{"formula": "an O vacancy in amorphous InGaZnO4", "case": "168-atom sample no. 5", "xc": "HSE06 + transition-state theory with r²SCAN prefactors", "remark": "a learned potential made the glass; not checked against measurements; corrected for the glass's own relaxation", "log₁₀(D / cm² s⁻¹) in charge state +2 at 100 °C": -17.5, "log₁₀(D / cm² s⁻¹) in charge state +2 at 200 °C": -14.1, "log₁₀(D / cm² s⁻¹) in charge state +2 at 300 °C": -11.9, "log₁₀(D / cm² s⁻¹) in charge state +2 at 400 °C": -10.4}
{"formula": "interstitial hydrogen in amorphous gallium zinc oxide (Ga:Zn = 1:1)", "case": "number of atoms: 162, sample index: 8", "xc": "HSE06 (relaxed in HSE06) + transition-state theory with r²SCAN prefactors", "remark": "a learned potential made the glass; the activation energy is too high, to judge by measurements", "log₁₀ D_eff (cm² s⁻¹) at 100 °C, accounting for trapping in charge state -1, with the Fermi level at the conduction-band minimum": -16.0, "log₁₀ D_eff (cm² s⁻¹) at 200 °C, accounting for trapping in charge state -1, with the Fermi level at the conduction-band minimum": -13.0, "log₁₀ D_eff (cm² s⁻¹) at 300 °C, accounting for trapping in charge state -1, with the Fermi level at the conduction-band minimum": -11.0, "log₁₀ D_eff (cm² s⁻¹) at 400 °C, accounting for trapping in charge state -1, with the Fermi level at the conduction-band minimum": -9.7}
{"formula": "an O vacancy in amorphous In-Ga-Zn oxide (In:Ga:Zn = 4:2:3)", "case": "168-atom sample no. 3", "xc": "HSE06 + transition-state theory with r²SCAN prefactors", "remark": "a learned potential made the glass; not checked against measurements; corrected for the glass's own relaxation", "log₁₀(D / cm² s⁻¹) in charge state +2 at 100 °C": -22.8, "log₁₀(D / cm² s⁻¹) in charge state +2 at 200 °C": -18.2, "log₁₀(D / cm² s⁻¹) in charge state +2 at 300 °C": -15.1, "log₁₀(D / cm² s⁻¹) in charge state +2 at 400 °C": -12.8}
{"formula": "interstitial H in amorphous In-Ga-Zn oxide (In:Ga:Zn = 2:1:3)", "case": "162-atom sample no. 5", "xc": "DD-PBE0 + transition-state theory with r²SCAN prefactors", "remark": "a learned potential made the glass; the activation energy is too high, to judge by measurements", "log₁₀(D / cm² s⁻¹) in charge state +1 at 100 °C": -21.4, "log₁₀(D / cm² s⁻¹) in charge state +1 at 200 °C": -17.1, "log₁₀(D / cm² s⁻¹) in charge state +1 at 300 °C": -14.3, "log₁₀(D / cm² s⁻¹) in charge state +1 at 400 °C": -12.3}
{"formula": "an O vacancy in amorphous In-Ga-Zn oxide (In:Ga:Zn = 2:3:1)", "case": "174-atom sample no. 3", "xc": "HSE06 (relaxed in HSE06) + transition-state theory with r²SCAN prefactors", "remark": "a learned potential made the glass; not checked against measurements", "log₁₀(D / cm² s⁻¹) in charge state +2 at 100 °C": -20.5, "log₁₀(D / cm² s⁻¹) in charge state +2 at 200 °C": -16.8, "log₁₀(D / cm² s⁻¹) in charge state +2 at 300 °C": -14.4, "log₁₀(D / cm² s⁻¹) in charge state +2 at 400 °C": -12.7}
{"formula": "interstitial hydrogen in amorphous gallium zinc oxide (Ga:Zn = 2:1)", "case": "mean over samples", "xc": "HSE06 + transition-state theory with r²SCAN prefactors", "remark": "a learned potential made the glass; the activation energy is too high, to judge by measurements", "log₁₀(D / cm² s⁻¹) in charge state +1 at 100 °C": -17.9, "log₁₀(D / cm² s⁻¹) in charge state +1 at 200 °C": -14.4, "log₁₀(D / cm² s⁻¹) in charge state +1 at 300 °C": -12.2, "log₁₀(D / cm² s⁻¹) in charge state +1 at 400 °C": -10.6}
{"formula": "oxygen vacancy in amorphous In₂O₃", "case": "number of atoms: 180, sample index: 2", "xc": "HSE06 + transition-state theory with r²SCAN prefactors", "remark": "a learned potential made the glass; not checked against measurements; corrected for the glass's own relaxation", "log₁₀(D / cm² s⁻¹) in charge state +2 at 100 °C": -14.4, "log₁₀(D / cm² s⁻¹) in charge state +2 at 200 °C": -11.7, "log₁₀(D / cm² s⁻¹) in charge state +2 at 300 °C": -9.9, "log₁₀(D / cm² s⁻¹) in charge state +2 at 400 °C": -8.8}
{"formula": "O-vacancy defect in an a-Ga-Zn-O film composition of Ga:Zn = 5:1 (atomic)", "case": "number of atoms: 174, sample index: 6", "xc": "HSE06 (relaxed in HSE06) + transition-state theory with r²SCAN prefactors", "remark": "a learned potential made the glass; not checked against measurements", "log₁₀ D_eff (cm² s⁻¹) at 100 °C, accounting for trapping in charge state 0, with the Fermi level at the conduction-band minimum": -36.0, "log₁₀ D_eff (cm² s⁻¹) at 200 °C, accounting for trapping in charge state 0, with the Fermi level at the conduction-band minimum": -28.3, "log₁₀ D_eff (cm² s⁻¹) at 300 °C, accounting for trapping in charge state 0, with the Fermi level at the conduction-band minimum": -23.2, "log₁₀ D_eff (cm² s⁻¹) at 400 °C, accounting for trapping in charge state 0, with the Fermi level at the conduction-band minimum": -19.6}
{"formula": "H interstitial in 10:1:1 (In:Ga:Zn) amorphous In-Ga-Zn oxide", "case": "mean over samples", "xc": "r²SCAN + transition-state theory", "remark": "a learned potential made the glass; the activation energy is too high, to judge by measurements", "log₁₀(D / cm² s⁻¹) in charge state +1 at 100 °C": -19.2, "log₁₀(D / cm² s⁻¹) in charge state +1 at 200 °C": -15.4, "log₁₀(D / cm² s⁻¹) in charge state +1 at 300 °C": -12.9, "log₁₀(D / cm² s⁻¹) in charge state +1 at 400 °C": -11.2}
{"formula": "V_O in a-In-Ga-Zn-O (In:Ga:Zn = 5:1:6)", "case": "number of atoms: 162, sample index: 2", "xc": "HSE06 (relaxed in HSE06) + transition-state theory with r²SCAN prefactors", "remark": "a learned potential made the glass; not checked against measurements; corrected for the glass's own relaxation", "log₁₀(D / cm² s⁻¹) in charge state +2 at 100 °C": -20.7, "log₁₀(D / cm² s⁻¹) in charge state +2 at 200 °C": -16.3, "log₁₀(D / cm² s⁻¹) in charge state +2 at 300 °C": -13.5, "log₁₀(D / cm² s⁻¹) in charge state +2 at 400 °C": -11.5}
{"formula": "H interstitial in 2:1:1 (In:Ga:Zn) amorphous In-Ga-Zn oxide", "case": "number of atoms: 171, sample index: 2", "xc": "HSE06 (relaxed in HSE06) + transition-state theory with r²SCAN prefactors", "remark": "a learned potential made the glass; the activation energy is too high, to judge by measurements", "log₁₀(D / cm² s⁻¹) in charge state +1 at 100 °C": -17.5, "log₁₀(D / cm² s⁻¹) in charge state +1 at 200 °C": -14.1, "log₁₀(D / cm² s⁻¹) in charge state +1 at 300 °C": -12.0, "log₁₀(D / cm² s⁻¹) in charge state +1 at 400 °C": -10.5}
{"formula": "interstitial hydrogen in amorphous indium gallium oxide (In:Ga = 1:5)", "case": "number of atoms: 180, sample index: 1", "xc": "r²SCAN + transition-state theory", "remark": "a learned potential made the glass; the activation energy is too high, to judge by measurements", "log₁₀ D_eff (cm² s⁻¹) at 100 °C, accounting for trapping in charge state -1, with the Fermi level at the conduction-band minimum": -20.3, "log₁₀ D_eff (cm² s⁻¹) at 200 °C, accounting for trapping in charge state -1, with the Fermi level at the conduction-band minimum": -16.3, "log₁₀ D_eff (cm² s⁻¹) at 300 °C, accounting for trapping in charge state -1, with the Fermi level at the conduction-band minimum": -13.7, "log₁₀ D_eff (cm² s⁻¹) at 400 °C, accounting for trapping in charge state -1, with the Fermi level at the conduction-band minimum": -11.9}
{"formula": "interstitial H in amorphous In-Ga oxide (In:Ga = 2:1)", "case": "180-atom sample no. 4", "xc": "HSE06 (relaxed in HSE06) + transition-state theory with r²SCAN prefactors", "remark": "a learned potential made the glass; the activation energy is too high, to judge by measurements", "log₁₀(D / cm² s⁻¹) in charge state +1 at 100 °C": -17.7, "log₁₀(D / cm² s⁻¹) in charge state +1 at 200 °C": -14.4, "log₁₀(D / cm² s⁻¹) in charge state +1 at 300 °C": -12.2, "log₁₀(D / cm² s⁻¹) in charge state +1 at 400 °C": -10.7}
{"formula": "an O vacancy in amorphous In-Ga oxide (In:Ga = 3:1)", "case": "180-atom sample no. 5", "xc": "DD-PBE0 + transition-state theory with r²SCAN prefactors", "remark": "a learned potential made the glass; not checked against measurements; corrected for the glass's own relaxation", "log₁₀(D / cm² s⁻¹) in charge state +2 at 100 °C": -22.0, "log₁₀(D / cm² s⁻¹) in charge state +2 at 200 °C": -17.4, "log₁₀(D / cm² s⁻¹) in charge state +2 at 300 °C": -14.5, "log₁₀(D / cm² s⁻¹) in charge state +2 at 400 °C": -12.5}
{"formula": "an O vacancy in amorphous In-Zn oxide (In:Zn = 1:1)", "case": "162-atom sample no. 1", "xc": "DD-PBE0 + transition-state theory with r²SCAN prefactors", "remark": "a learned potential made the glass; not checked against measurements; corrected for the glass's own relaxation", "log₁₀ D_eff (cm² s⁻¹) at 100 °C, accounting for trapping in charge state 0, with the Fermi level at the conduction-band minimum": -16.4, "log₁₀ D_eff (cm² s⁻¹) at 200 °C, accounting for trapping in charge state 0, with the Fermi level at the conduction-band minimum": -13.3, "log₁₀ D_eff (cm² s⁻¹) at 300 °C, accounting for trapping in charge state 0, with the Fermi level at the conduction-band minimum": -11.3, "log₁₀ D_eff (cm² s⁻¹) at 400 °C, accounting for trapping in charge state 0, with the Fermi level at the conduction-band minimum": -9.9}
{"formula": "an O vacancy in amorphous In-Ga-Zn oxide (In:Ga:Zn = 1:3:2)", "case": "168-atom sample no. 6", "xc": "HSE06 + transition-state theory with r²SCAN prefactors", "remark": "a learned potential made the glass; not checked against measurements", "log₁₀(D / cm² s⁻¹) in charge state +2 at 100 °C": -26.0, "log₁₀(D / cm² s⁻¹) in charge state +2 at 200 °C": -21.2, "log₁₀(D / cm² s⁻¹) in charge state +2 at 300 °C": -18.0, "log₁₀(D / cm² s⁻¹) in charge state +2 at 400 °C": -15.8}
{"formula": "interstitial H in amorphous In-Zn oxide (In:Zn = 1:3)", "case": "153-atom sample no. 1", "xc": "HSE06 + transition-state theory with r²SCAN prefactors", "remark": "a learned potential made the glass; the activation energy is too high, to judge by measurements", "log₁₀(D / cm² s⁻¹) in charge state +1 at 100 °C": -16.7, "log₁₀(D / cm² s⁻¹) in charge state +1 at 200 °C": -13.4, "log₁₀(D / cm² s⁻¹) in charge state +1 at 300 °C": -11.3, "log₁₀(D / cm² s⁻¹) in charge state +1 at 400 °C": -9.9}
{"formula": "V_O in a-In-Ga-Zn-O (In:Ga:Zn = 1:2:1)", "case": "mean over samples", "xc": "HSE06 + transition-state theory with r²SCAN prefactors", "remark": "a learned potential made the glass; not checked against measurements", "log₁₀(D / cm² s⁻¹) in charge state +2 at 100 °C": -22.1, "log₁₀(D / cm² s⁻¹) in charge state +2 at 200 °C": -17.8, "log₁₀(D / cm² s⁻¹) in charge state +2 at 300 °C": -15.0, "log₁₀(D / cm² s⁻¹) in charge state +2 at 400 °C": -13.0}
{"formula": "O-vacancy defect in an a-In-Ga-O film composition of In:Ga = 1:2 (atomic)", "case": "number of atoms: 180, sample index: 7", "xc": "r²SCAN + transition-state theory", "remark": "a learned potential made the glass; not checked against measurements", "log₁₀(D / cm² s⁻¹) in charge state +2 at 100 °C": -25.1, "log₁₀(D / cm² s⁻¹) in charge state +2 at 200 °C": -20.1, "log₁₀(D / cm² s⁻¹) in charge state +2 at 300 °C": -16.9, "log₁₀(D / cm² s⁻¹) in charge state +2 at 400 °C": -14.6}
{"formula": "H_i in a-Ga₂O₃", "case": "number of atoms: 180, sample index: 3", "xc": "HSE06 + transition-state theory with r²SCAN prefactors", "remark": "a learned potential made the glass; the activation energy is too high, to judge by measurements", "log₁₀ D_eff (cm² s⁻¹) at 100 °C, accounting for trapping in charge state -1, with the Fermi level at the conduction-band minimum": -18.1, "log₁₀ D_eff (cm² s⁻¹) at 200 °C, accounting for trapping in charge state -1, with the Fermi level at the conduction-band minimum": -14.6, "log₁₀ D_eff (cm² s⁻¹) at 300 °C, accounting for trapping in charge state -1, with the Fermi level at the conduction-band minimum": -12.2, "log₁₀ D_eff (cm² s⁻¹) at 400 °C, accounting for trapping in charge state -1, with the Fermi level at the conduction-band minimum": -10.6}
{"formula": "interstitial hydrogen in amorphous indium gallium oxide (In:Ga = 1:1)", "case": "mean over samples", "xc": "HISS + transition-state theory with r²SCAN prefactors", "remark": "a learned potential made the glass; the activation energy is too high, to judge by measurements", "log₁₀(D / cm² s⁻¹) in charge state +1 at 100 °C": -21.9, "log₁₀(D / cm² s⁻¹) in charge state +1 at 200 °C": -17.4, "log₁₀(D / cm² s⁻¹) in charge state +1 at 300 °C": -14.5, "log₁₀(D / cm² s⁻¹) in charge state +1 at 400 °C": -12.5}
{"formula": "interstitial H in amorphous In-Ga-Zn oxide (In:Ga:Zn = 5:1:3)", "case": "168-atom sample no. 4", "xc": "DD-PBE0 + transition-state theory with r²SCAN prefactors", "remark": "a learned potential made the glass; the activation energy is too high, to judge by measurements", "log₁₀(D / cm² s⁻¹) in charge state +1 at 100 °C": -19.9, "log₁₀(D / cm² s⁻¹) in charge state +1 at 200 °C": -16.2, "log₁₀(D / cm² s⁻¹) in charge state +1 at 300 °C": -13.7, "log₁₀(D / cm² s⁻¹) in charge state +1 at 400 °C": -12.0}
{"formula": "H interstitial in 1:1:2 (In:Ga:Zn) amorphous In-Ga-Zn oxide", "case": "number of atoms: 162, sample index: 2", "xc": "r²SCAN + transition-state theory", "remark": "a learned potential made the glass; the activation energy is too high, to judge by measurements", "log₁₀(D / cm² s⁻¹) in charge state +1 at 100 °C": -15.7, "log₁₀(D / cm² s⁻¹) in charge state +1 at 200 °C": -13.0, "log₁₀(D / cm² s⁻¹) in charge state +1 at 300 °C": -11.3, "log₁₀(D / cm² s⁻¹) in charge state +1 at 400 °C": -10.0}
{"formula": "V_O in a-In-Ga-Zn-O (In:Ga:Zn = 1:3:6)", "case": "number of atoms: 154, sample index: 5", "xc": "HSE06 (relaxed in HSE06) + transition-state theory with r²SCAN prefactors", "remark": "a learned potential made the glass; not checked against measurements", "log₁₀(D / cm² s⁻¹) in charge state +2 at 100 °C": -22.8, "log₁₀(D / cm² s⁻¹) in charge state +2 at 200 °C": -18.2, "log₁₀(D / cm² s⁻¹) in charge state +2 at 300 °C": -15.2, "log₁₀(D / cm² s⁻¹) in charge state +2 at 400 °C": -13.1}